Calculated properties

Al(111)/BaSiO$_3$(001), coincidence cell 2 by r²SCAN+rVV10 -> shortest distance across 1.83 Å, interface dipole 2.67 eV
TiAl(101) on a Hf-terminated orthorhombic perovskite-type SrHfO$_3$(101) substrate by r²SCAN+rVV10 -> spacing 1.44 Å
Ni$_3$Sn$_4$(100)/Ta(100) by r²SCAN+rVV10 -> work of separation 4.03 J/m², shortest distance across 2.44 Å, contact potential 0.401 eV
copper cadmium indium selenide (Cu$_2$CdIn$_2$Se$_5$) in Cm by r2SCAN -> bulk modulus 59 GPa
ZrN(100)/Rb2PtCl6(100) by r²SCAN+rVV10 with HSE06 band edges (remark: this method failed a lab check: a barrier's change between two metals on one substrate) -> electron barrier 0.944 eV, hole barrier 2.07 eV
R-3m Sb(0001) on Fd-3m LaPt2(111) by r²SCAN+rVV10 -> work of separation 1.61 J/m², shortest distance across 2.63 Å, contact potential 1.67 eV
SrSn(111)/SiGe(110) by r²SCAN+rVV10 -> shortest distance across 2.61 Å, interface dipole -1.63 eV
RbCl(100)/Lu$_2$O$_3$(100) by r²SCAN+rVV10 -> work of separation 1.01 J/m², shortest distance across 2.59 Å, interface dipole -0.137 eV
P-4m2 InGaSb2(100) [zincblende (110)] on Pnma MoO3(100) by r²SCAN+rVV10 -> work of separation 0.363 J/m², shortest distance across 1.85 Å, interface dipole -2.44 eV
HfSe$_3$(001)/BaO(100) by r²SCAN+rVV10 -> work of separation 0.414 J/m², shortest distance across 3.58 Å, interface dipole 1.48 eV
Ge/Si0.59375Ge0.28125Sn0.125 on Si0.03125Ge0.96875(110) by HSE06+SOC -> electron barrier from the first layer into the second -0.187 eV, hole barrier from the first layer into the second 0.302 eV, calculated first layer's gap 0.710 eV, calculated second layer's gap 0.825 eV
Rh2HfSi in Cmcm by r2SCAN -> shear modulus 68 GPa, Young's modulus 184 GPa
PtTe$_2$(0001)/Bi$_2$O$_2$S(021) by r²SCAN+rVV10 -> shortest distance across 3.46 Å, interface dipole 0.0172 eV
vertical BN/PtO$_2$ heterostructure of monolayers by r²SCAN+rVV10 with HSE06 band edges (remark: this method failed a lab check: barrier for holes) -> hole barrier from the lower sheet into the upper -1.54 eV
vertical BN/Sb$_2$Te$_3$ heterostructure of monolayers by HSE06 with r²SCAN's spin-orbit shift -> calculated lower sheet's gap 0.718 eV, calculated upper sheet's gap 5.65 eV
ZnO/Cd0.25Zn0.75O on ZnO(10−10) by HSE06+SOC (remark: this method failed a lab check: barrier for holes) -> hole barrier from the first layer into the second -0.0344 eV
Lu$_2$WO$_6$(001)/KAlF$_4$(001), coincidence cell 2 by r²SCAN+rVV10 -> work of separation 0.679 J/m², shortest distance across 2.38 Å, interface dipole 2.86 eV
RbLaO$_2$(0001)/CaWO$_4$(112) by r²SCAN+rVV10 -> work of separation 0.219 J/m², shortest distance across 3.00 Å, interface dipole -1.68 eV
MgB$_2$(10$\bar{1}$1)/Ru(10$\bar{1}$0), coincidence cell 3 by r²SCAN+rVV10 -> work of separation 4.14 J/m², shortest distance across 1.97 Å, contact potential -1.28 eV
TiCoSb(100)/Pb$_2$ZrTiO$_6$(110) [perovskite (100)] by r²SCAN+rVV10 -> work of separation 1.95 J/m², shortest distance across 1.90 Å, interface dipole 0.974 eV
La$_4$Ti$_3$O$_{12}$(10$\bar{1}$4)/TiO$_2$(112) (I4$_1$/amd) by r²SCAN+rVV10 -> work of separation 1.51 J/m², shortest distance across 1.87 Å, interface dipole -1.80 eV
MoP(10$\bar{1}$1)/rhombohedral Al$_2$O$_3$(0001) by r²SCAN+rVV10 (remark: this method failed a lab check: work of separation) -> work of separation 1.42 J/m²
CaTiO$_3$(010)/NaN$_3$(01$\bar{1}$2) heterojunction by r²SCAN+rVV10 with HSE06 band edges -> valence offset (film less substrate) -0.358 eV, conduction offset (film less substrate) -1.67 eV
TiPtSn(110)/SrBi$_2$O$_4$(100) heterojunction, coincidence cell 2 by r²SCAN+rVV10 with HSE06 band edges -> valence offset (film less substrate) 2.61 eV, conduction offset (film less substrate) 0.277 eV
MoSe$_2$(0001)/Bi$_2$O$_2$Se(112) by r²SCAN+rVV10 -> work of separation 0.397 J/m², shortest distance across 3.37 Å, interface dipole 0.100 eV
V3Si on Ge(111) by r²SCAN with HSE06 band edges -> electron barrier 0.573 eV, hole barrier 0.0793 eV
SrS(100)/Sr$_4$P$_2$O(001) by r²SCAN+rVV10 -> work of separation 0.498 J/m², shortest distance across 2.98 Å, interface dipole -0.254 eV
β-(In$_x$Ga$_{1-x}$)$_2$O$_3$ (x = 0.25)/β-Al$_x$In$_{1-x}$GaO$_3$ (x = 0.5), strained to β-In$_{0.25}$Ga$_{1.75}$O$_3$ ($\bar{2}$01) by a dielectric-dependent hybrid+SOC (remark: this method failed a lab check: barrier for holes) -> hole barrier from the first layer into the second -0.0756 eV
AuSn$_4$(010) contact to Mg$_2$Ge(110) by r²SCAN+rVV10 with HSE06 band edges (remark: this method failed a lab check: a barrier's change between two metals on one substrate) -> electron barrier 0.162 eV, hole barrier 0.259 eV
KLaO$_2$(0001)/WSe$_2$(0001) by r²SCAN+rVV10 -> work of separation 0.228 J/m², shortest distance across 3.27 Å, interface dipole -1.83 eV
vertical MoS$_2$/MoTeS heterostructure of monolayers by r²SCAN+rVV10 -> binding energy 17.7 meV/Å², spacing 3.37 Å, interface dipole -0.0283 eV
Si(111)/Tl2PtCl6(111) by r²SCAN+rVV10 with HSE06 band edges -> valence offset (film less substrate) 0.806 eV, conduction offset (film less substrate) -0.639 eV